Compound; Space group; System; Theory; E_vac − E_F [eV]
Sc4SnO; C2/c; (100) surface; r²SCAN; 4.20
tetragonal Co2SiZn; P4/mmm; (102) facet, without spin polarization; GGA-PBEsol; 5.08
tetragonal IrMoTa2; P4_2/mmc; (110) facet; r²SCAN; 4.37
cubic ordered W0.25Mo0.75; Fm-3m; (221) facet; r²SCAN; 4.09
hexagonal B4ScV; P6/mmm; (0001) facet; r²SCAN; 3.45
tetragonal Au3Cu2; I4/mmm; (001) facet; r²SCAN; 4.92
orthorhombic CGaZr3; Cmcm; (010) facet; r²SCAN; 3.90
monoclinic HfIr; P2_1/m; (110) facet; r²SCAN; 4.33
orthorhombic Ca3IrZn2; Pnma; (100) facet; r²SCAN; 3.03
orthorhombic Ag3Ti; Pmmn; (001) facet; r²SCAN; 4.04
tetragonal Co4FeGa5; P4/mmm; (110) facet; r²SCAN; 4.83
orthorhombic Sb4Sc5Te; Immm; (010) facet; r2SCAN+rVV10; 3.93
Y2Zn5Si; Cmcm; (130) surface; r2SCAN+rVV10; 3.78
tetragonal Hg2InZr5; I4/mmm; (114) facet; r²SCAN; 4.13
rhombohedral FeGa; R-3m; (10-10) facet; r²SCAN; 4.51
orthorhombic Pt2Rh; Immm; (015) facet; r²SCAN; 5.18